At the r2SCAN+rVV10 level, Na2GeO2(OH)2·5H2O [P21] shows an electron occupation of the 4s subshell per germanium atom of 0.6, an occupied Ge 4s band center relative to the valence band maximum of -6.81 eV, an electron occupation of the 4p subshell per germanium atom of 1.0, an occupied Ge 4p band center relative to the valence band maximum of -3.53 eV, an electron occupation of the 2p subshell per oxygen atom of 5.0 and an occupied O 2p band center relative to the valence band maximum of -2.55 eV.
At the r2SCAN level, BaLa2WO7 [P21/c] shows an electron occupation of the 5p subshell per barium atom of 5.9, an occupied Ba 5p band center relative to the valence band maximum of -10.75 eV, an electron occupation of the 5d subshell per lanthanum atom of 1.1, an occupied La 5d band center relative to the valence band maximum of -2.23 eV, an electron occupation of the 4f subshell per lanthanum atom of 0.2 and an occupied La 4f band center relative to the valence band maximum of -1.21 eV.